Computed values

Formula	System	Method	Remark	Decades of uptake selectivity, TiN(100) over SiO$_{2}$, at 150 °C	Decades of uptake selectivity, TiN(100) over SiO$_{2}$, at 250 °C	Decades of uptake selectivity, TiN(100) over SiO$_{2}$, at 350 °C
bare TiN(100) versus amorphous SiO2 with 4.1 OH per nm²	initial uptake of tricarbonyl(1,3-cyclohexadiene)ruthenium after the inhibitor butylphosphonic acid (100 Pa; a full layer wherever it stays), precursor at 10 Pa	transition-state theory on r2SCAN+rVV10 (no better than guessing on published processes)	this method missed its lab check on sticking probabilities; first steps on ideal surfaces, not a film's selectivity; one patch of a glass that a learned potential made; the slab has a lower form; this approach missed its lab check on selectivity; uptake on SiO2 is rough; uptake on TiN(100) may be too low	-80.5	-65.6	-55.5